crystal & symmetry & system & functional & remark & result \\
\hline
CH3O on CH2CHCH2-precovered Rh(211) (2.8 CH2CHCH2/nm²) & - & 1.07 nm² surface supercell & r²SCAN+rVV10//rev-vdW-DF2 & the same calculation in rev-vdW-DF2 missed its lab check on clean surfaces; the slab's lower magnetic state isn't used & reaction energy to form it from the gases CH4, H2O and H2 0.73 eV; change in adsorbate binding energy from the clean surface (positive = weakened, negative = strengthened) 0.35 eV \\
wurtzite gallium nitride & - & B incorporated on the Ga sublattice complexed with Mn incorporated on the Ga sublattice (BGa–MnGa), charge +2, spin 1, about Cs symmetry, nucleus: Ga with 4 N at 1.93 to 2.01 Å, 3.18 Å from the atom with the most spin, mean of 2 alike & HSE & the isotropic part lacks core polarization & ⁶⁹Ga principal hyperfine coupling constant (smallest in magnitude) 26.3 MHz; gallium-69 hyperfine parameter along the principal axis of second-strongest coupling 26.8 MHz; ⁶⁹Ga principal hyperfine coupling constant (largest in magnitude) 33.0 MHz \\
amorphous In-Zn oxide (In:Zn = 1:5) & - & Zn atom (bonded to 4 O at 1.96 to 2.03 Å), defect-free, quenched sample 3 & HSE06 on r²SCAN geometries & such values missed their lab check; a learned potential made the glass & zinc-67 quadrupolar coupling C_Q 10.8 MHz \\
rutile (titanium dioxide) & - & Mn incorporated on the Ti sublattice (MnTi), charge -2, spin 5/2, about D2h symmetry, nucleus: Mn with 6 O at 2.07 to 2.11 Å, part of the defect and with the most spin & r²SCAN on HSE06 geometries & - & spin-up minus spin-down electron count in the atom's Voronoi cell 4.364 electrons \\
amorphous Ta2O5 with 4.7 OH per nm² & - & O atom (in C2H3O2; bonded to C, and to Ta of the surface) of reacted acetic acid (split into C2H3O2 (on Ta) and H (on O)), coverage 0.79 per nm² & PBEsol ΔSCF on r²SCAN+rVV10 geometries & its lab check passed, but had no case like this; one small patch, and a learned potential made the glass; the surface is metastable, as it has a lower form; other products may be lower & binding energy Eb of the oxygen 1s level with respect to the vacuum level of the surface without adsorbates (calibrated to one measured line) 536.46 eV; O 1s BE shift from the substrate signal 1.12 eV \\
Ni adatom on free-standing monolayer 2H-WTe2 & - & - & HSE & the same atoms are lower as another defect; not checked against measurements & binding energy of the free neutral atom to the sheet (positive if bound) 1.57 eV \\
vapor-phase ligand metathesis of CuI with Al(C2H5)3 giving Cu(C2H5) and Al(C2H5)2I & - & - & collision-limit rate theory on ωB97M-V//ωB97X-D3(BJ) & not checked against measurements; no saddle was found, and the real rate may be far lower; the pair may be trapped as a complex & log10 of an upper bound on the fraction of collisions that lead to reaction at 100 °C in the high-pressure limit -2.9; log10 of an upper bound on the fraction of collisions that lead to reaction at 200 °C in the high-pressure limit -2.1; log10 of an upper bound on the fraction of collisions that lead to reaction at 300 °C in the high-pressure limit -1.6; log10 of an upper bound on the fraction of collisions that lead to reaction at 400 °C in the high-pressure limit -1.2 \\
isolated Co adatom on Zn(0001) & - & - & r²SCAN+rVV10 & functionals disagree on its spin & shortest interatomic distance to Zn at the top of the lowest hopping barrier 2.40 angstrom; hTS of the easiest hop (zero at the clean surface's outermost atom) 1.75 angstrom; Bader charge at the transition state of the lowest-barrier hop 0.01 e; abs(μ_spin) on the adatom (Hirshfeld, easiest-hop saddle) 2.22 μ_B \\
amorphous Ga-Zn mixed oxide with a molar Ga-to-Zn ratio of 1:5 & - & 16 O atoms (those within 4 Å of the defect) at an O vacancy with one H 2.8 Å away (charge -1; as H on metal; the missing O was bonded to 1 Ga and 2 Zn; the metals nearest to the vacant site are Zn at 1.5 Å, Ga at 1.6 Å, Zn at 1.9 Å, Zn at 3.2 Å and Zn at 3.5 Å) & r²SCAN & not checked against measurements; a learned potential made the glass; metals trap two of the electrons, and in HSE06 such forms are almost never as stable as charge +1; without the cell's charged background, about 0.2 eV higher per unit of positive charge & mean O 1s binding energy shift in the initial-state approximation, relative to the same atoms without the defect -0.07 eV \\
bare, unpassivated (-111) surface of the monoclinic polymorph of HfO2 & - & surface Hf atom (bonded to 5 O, and to O of the adsorbate; 1.0 Å below the adsorbate-free surface's top heavy atom) beside intact adsorbed acetone, areal coverage of 0.76 per square nanometer & r²SCAN ΔSCF on r²SCAN+rVV10 geometries & its lab check passed, but had no case like this; its calibration, in a metal, may not carry over; a bond of the surface opens; less sure for a transition metal in a compound & binding energy Eb of the hafnium 4f7/2 level with respect to the vacuum level of the surface without adsorbates (calibrated to one measured line) 21.29 eV \\
wurtzite zinc oxide & #186 & Rh incorporated on the Zn sublattice (RhZn), lowest formation energy configuration for each q & DD-r²SCAN & not checked against measurements & relaxation volume ΔV_rel of the +1 charge state, Fermi energy at the valence band edge 8.0 Å^3; defect relaxation volume in charge state +1 at EF = E_CBM 10.5 Å^3; slope of defect formation energy vs. (001) biaxial tensile strain, charge state +1, Fermi level at VBM -183 meV/%; strain sensitivity of the charged-state formation energy at the VBM, q = +1, uniaxial tensile stress along [100], signed per unit tensile strain -50 meV/% \\
reaction Ru(Me-amd)2(CO)2* → Ru(Me-amd)2(CO)* + CO* on Ru(0001) precovered with 5.0 CH3 per nm² & - & 1.59 nm² cell, Me-amd: N,N'-dimethylacetamidinate & harmonic transition-state theory on RPBE//rev-vdW-DF2 & may be too fast, as any rise to the separated fragments isn't counted; the reactant is unbound in this method, so this means little & log10 of the forward rate constant in s⁻¹ at 200 °C 8.5; log10 of the forward rate constant in s⁻¹ at 300 °C 9.4; log10 of the forward rate constant in s⁻¹ at 400 °C 10.1 \\
zero-bias MIM junction of FE Hf0.5Zr0.5O2(111) (Pca2_1) with Ru(0001) on both sides & - & 6 cation planes thick, ordered alloy, hcp Ru strained to fit the film, abrupt single-domain model, polarization relative to cubic fluorite, Al replacing the metal in the top electrode's first plane, P pointing toward the top interface & TASK on r²SCAN+rVV10 geometries & not checked against measurements & normal component of the electric field within the film (negative if directed against the polarisation) -2.3 MV/cm \\
amorphous In-Ga-Zn oxide (In:Ga:Zn = 1:4:1) & - & Ga atom (bonded to 5 O at 1.87 to 2.04 Å), defect-free, quenched sample 5 & r²SCAN & such values missed their lab check; a learned potential made the glass & ⁷¹Ga quadrupolar coupling constant C_Q 4.6 MHz; η (EFG) 0.29 \\
hafnon (hafnium silicate) & - & interstitial Ar atom (Ar_{i}) & r²SCAN with HSE06 band edges & the carriers may be the host's own; a lower state may be missing; the guest may have taken a host atom's site & most positive stable charge 2 e \\
clean (1-102)-oriented α-Al2O3 surface & - & C atom (in C2H5S; bonded to 3 H and C) of reacted EtSH (split into C2H5S (on Al) and H (on O)), areal coverage of 0.82 per square nanometer & r²SCAN ΔSCF on r²SCAN+rVV10 geometries & not checked against measurements; other products may be lower & C 1s BE shift referenced to C with 3 H and one C as bonded neighbours in ethanethiol vapour -0.90 eV; initial-state part of the C 1s shift (relative to C bonded to 3 H and C in gaseous EtSH) 0.39 eV; final-state (screening) part of the C 1s shift (relative to C bonded to 3 H and C in gaseous EtSH) -1.29 eV \\
two GaSe-type GaTe layers stacked antiparallel in the AbbA CbbC sequence & - & stacking sequence read from the bottom up, capital letters denote anions & optB86b-vdW & not checked against measurements; sensitive to the choice of valence shells & stacking energy relative to AbbA BaaB -5.08 meV per unit cell; interlayer gap Δz between the interfacial atomic planes 3.371 angstrom \\
the reaction SiH3Cl* → SiH2Cl* + H* on Ni/Si-terminated NiSi(111) precovered with 1.9 acac per nm² & - & 1.54 nm² cell, acac: acetylacetonate & optB88-vdW//rev-vdW-DF2 & the same calculation in rev-vdW-DF2 missed its lab check on clean surfaces' barriers; getting through the layer probably has a higher barrier & transition-state energy relative to the adsorbed reactant 0.25 eV; reverse activation energy relative to the separately adsorbed products 1.05 eV; transition-state energy relative to the gas-phase reactant -0.32 eV \\
SiMe3(NMe2) adsorbed on Ge(111), with one Cl on each top Ge atom & - & coverage 0.80 per nm², intact & r²SCAN+rVV10 & - & net charge of the adsorbed species by Bader partitioning 0.09 e; ΔE_vac on adsorption -0.37 eV \\
Si(110) covered with hydrogen except at the reacting site & - & gain peak (mostly the symmetric B-H stretch of BH2 bonded to two Ge) in the infrared difference spectrum (after less before, reacting groups only, field normal to the surface, 20 cm-1 line width) of the step B2H6(g) → BH3* + BH3(g) (at two bonded surface atoms (bare Ge and bare Ge)), 1.3 nm² supercell & r²SCAN+rVV10 & the product may have lower forms & harm. freq. 2541 cm⁻¹ \\
Si0.5Ge0.5(100) with the buckled-dimer p(2×2) reconstruction, originally bare, with an adsorbed Cl density of 8.2 atoms nm⁻² & - & surface unit cell of 1.23 nm² & rev-vdW-DF2//r²SCAN+rVV10 & a rebuilt layer, which a real surface needn't reach; one random arrangement of the alloy; r2SCAN+rVV10 missed its lab check on level shifts & vacuum-level shift ΔE_vac from the unmodified surface, with the slab-interior potential as reference 0.51 eV \\
InN(11-20) clean surface & - & reaction NH3(g) → NH2* + H* (dissociative adsorption; NH2 goes to the In atom and H to the N atom) at two bonded surface atoms (bare In and bare N), surface cell area 1.40 nm² & HSE06-D3(BJ)//r²SCAN+rVV10 & not checked against measurements & E_ads before reaction (negative = bound) -1.55 eV; reaction energy ΔE, separated reactants → product -1.41 eV \\
reaction MoO(PhEt)* → Mo(PhEt)* + O* on Mo(321) precovered with 13.2 O per nm² & - & 1.67 nm² cell, PhEt: ethylbenzene & r²SCAN+rVV10//rev-vdW-DF2 & the same calculation in rev-vdW-DF2 missed its lab check on clean surfaces' barriers; the layer has a lower arrangement that the search missed; the barrier may be too high, as the path starts above the reactants' lowest state; the clean surface was searched harder than the layer; it binds differently on the clean surface & difference in gas-referenced transition-state energy between the covered and clean surfaces (covered − clean) 2.13 eV \\
conversion of HF and Zr(OH)(OSiH3)3 to SiH3(OH) and ZrF(OH)(OSiH3)2 in an aqueous medium & - & solutes in molecular (undissociated) form, 1 M in pure water, implicit solvation only & r²SCAN-D4/SMD//B3LYP-D4 & checked against only a few measurements; the continuum hydrates HF too weakly & reaction Gibbs energy ΔrG at 25 °C -37.4 kJ/mol \\